First-principles data

* Ba3ZnP2O (P4/mmm): r²SCAN formation energy from the elements -1.43 eV/atom